Simulation summary

CoCu3Al4 (P4/mmm), (110) surface, 10.3 Å film by r²SCAN => electronic DOS in a window of about ±0.2 eV centered on the Fermi energy 0.248 states/eV per atom, electron spin polarization in an energy window around EF 5.03 %, maximum spin magnetic moment on a single atom 1.222 μ_B
NiAs-type TiSe (P6₃/mmc), point defect Ni_Ti, substituted fraction x = 1/18 by HSE => energy of substitution 2.0 eV
tin zinc oxide (Sn₂ZnO₃) (Pmn2₁), point defect V_O[0] (next to 2 Sn and 1 Zn), 24-site supercell by r2SCAN+rVV10 => average outward relaxation of the first-neighbor shell around the defect -0.264 angstrom, greatest distance moved by any host atom 0.410 angstrom
zirconium iron nickel silicide (ZrFeNiSi₂) (I4̄m2), (100) surface plane, 7.4 Å thick film by GGA-PBEsol => work function 4.5 eV
intermetallic CaPd₆In₆ (Immm) by GGA-PBEsol => formation energy -0.6 eV/atom
cadmium zinc oxide (Cd₅ZnO₆) (C2/m), (010) surface plane, 9.8 Å thick film by HSE => surface energy 1.2 J/m²
platinum bismuth selenide (Pt₃Bi₂Se₂) (I2₁3) by HISS => electronic DOS in a window of about ±0.4 eV centered on the Fermi energy 0.176 states/eV per atom
intermetallic YInSn (P3m1) by MACE-MPA-0 (machine-learned potential) => volume 27 Å^3/atom
roterbärite (CuPdBiSe₃), (001) surface plane, 13.3 Å thick film by GGA-PBEsol => electron affinity 4.7 eV
intermetallic Sc₄RuPd₃ (P4/mmm) by GGA-PBEsol => elastic constant C33 155.4 GPa, elastic constant C44 52.58 GPa, ν (Hill average) 0.352, longitudinal wave velocity of the polycrystalline aggregate 5.098 km/s, transverse acoustic velocity vT in polycrystalline form 2.438 km/s, Debye characteristic temperature from elastic data 317.5 K
francium manganese oxide (Fr₃MnO₄) (Imm2), point defect S_O (6-fold site), substituted fraction x = 1/16 by N12 => M_tot per cell 8 μ_B, maximum spin magnetic moment on a single atom 1.510 μ_B
Y6TaNbO14 (C2/m), neutral Y vacancy (site 3 of 3), 44-atom cell, from the pure elements by HSE => defect formation energy 13.9 eV
intermetallic Mg₄ZrAg₅ (P4/mmm) by HSE12s => electronic DOS in a window of about ±0.2 eV centered on the Fermi energy 0.414 states/eV per atom
Hf₅ZrCO₂ (Cm) by SevenNet-0 (machine-learned potential) => formation energy -1.4 eV/atom
intermetallic BaAg₂Zn₂ (I4/mmm) by r2SCAN+SOC => formation energy -0.2 eV/atom
Co2Pt2Ni3 (R-3m), (11-20) surface, 3.9 Å film by r²SCAN => surface energy 2.1 J/m²
BaCuSbSe₃ (P1̄), point defect Cd_Sb, substituted fraction x = 1/6 by HSE => calculated largest gap near EF 1.345 eV, calculated energy of the lowest unoccupied state relative to the highest occupied state 0.000 eV
intermetallic Au₄Ga₃Sn₃ (P3m1), point defect V_Au[0] (site 4 of 4), vs. pure elements, 40 atoms/cell by r2SCAN+SOC (remark: doubtful: it includes the strain energy of another functional's geometry) => defect formation energy 0.9 eV
intermetallic TiPdCuIn (F4̄3m), point defect Ti_Cu[0], 32-site supercell by r²SCAN => electronic DOS in a window of about ±0.4 eV centered on the Fermi energy 0.544 states/eV per atom
intermetallic TiCo₂ (Pnma) by DFT-LDA => calculated bandgap 0.0 eV
In₃Ga₅Se₆S₂ (Pm) by r2SCAN+D3(BJ) => lattice parameter a 6.621 angstrom, unit-cell edge length b 3.814 angstrom, c-axis length 16.27 angstrom
scandium nickel aluminum nitride (ScNiAlN) (P4/nmm) by GGA-PBEsol => volume 13 Å^3/atom
Cu4Hg2Ge2Te7S (P1) by GGA-PBEsol => formation energy -0.1 eV/atom
hafnium selenide (HfSe₅) (Cmcm), nanosheet, layer count 2 by rev-vdW-DF2 (remark: doubtful) => cleavage energy Ecl 0.3 J/m²